Calculated properties

tetragonal ordered AlP0.2As0.8 in I-4m2 by PBEsol -> cell volume per atom 22 Å³/atom